An O atom (bonded to 4 In at 2.15 to 2.25 Å) in amorphous phase of In-Ga-Zn-O with 4:1:1 cation stoichiometry (non-defective cell, melt-quench realization 7) was studied in HSE06 on r²SCAN geometries (remark: such values missed their lab check; a learned potential made the glass), where its ¹⁷O quadrupolar coupling constant C_Q equals 2.70 MHz.
An O atom (bonded to 2 In and 1 Ga; to 3 In and 1 Ga without the defect; 2.47 Å from the defect) at interstitial H (charge -1; as a hydroxyl; nearest metals Ga at 2.3 Å, In at 2.4 Å, In at 2.5 Å, In at 2.7 Å and In at 2.8 Å) in amorphous InGaO_x (In/Ga = 2/1) was studied in LAK on r²SCAN geometries (remark: such values missed their lab check; a learned potential made the glass; it may ionize in a larger cell; metals trap two of the electrons, and in HSE06 such forms are almost never as stable as charge +1), where its ¹⁷O quadrupolar coupling constant C_Q equals 3.26 MHz.
An O atom (bonded to 3 Zn; to 4 Zn without the defect; 2.97 Å from the defect) at an O vacancy holding one H (charge +1; as H on metal; the missing O was bonded to 5 Zn; nearest metals Zn at 1.9 Å, Zn at 2.3 Å, Zn at 2.3 Å, Zn at 2.4 Å and Zn at 2.7 Å) in amorphous GaZnO_x (Ga/Zn = 1/5) was studied in HSE06 on r²SCAN geometries (remark: such values missed their lab check; a learned potential made the glass; the sign means little, as η is near 1), where its ¹⁷O quadrupolar coupling constant C_Q equals 4.21 MHz.
Within HSE06 on r²SCAN geometries, an O atom (neighbours Ga at 1.83 Å (which has 5 O), Ga at 1.93 Å (6 O), Zn at 2.10 Å (4 O), Ga at 2.12 Å (5 O); 3.88 Å from the defect) at an O vacancy (charge +2; the missing O was bonded to 1 In, 1 Ga and 1 Zn; nearest metals Zn at 2.2 Å, In at 2.4 Å, Ga at 2.7 Å, Ga at 3.2 Å and Ga at 3.8 Å) in amorphous phase of In-Ga-Zn-O with 1:4:1 cation stoichiometry (remark: such values missed their lab check; a learned potential made the glass; the sign means little, as η is near 1) is found to have a ¹⁷O quadrupolar coupling constant C_Q of -3.52 MHz and a ηQ of 0.88.